Simulation summary

wurtzite AlN with Be on 25% of the cation sites and Ge on 25% of the cation sites, stress-free, one quasi-random Al24Be12Ge12N48 cell
functional: DFT-HSE06
remark: the same calculation in r2SCAN+rVV10 missed its lab check
electromechanical coupling kt²: 2.6 %

wurtzite AlN containing 16.7 at.% boron relative to total cations, film orientation (0001), 0% biaxial strain, Al40B8N48 simulation cell, one quasi-random structure
functional: DFT (LDA)
remark: the same calculation in r2SCAN+rVV10 missed its lab check
electromechanical coupling kt²: 5.5 %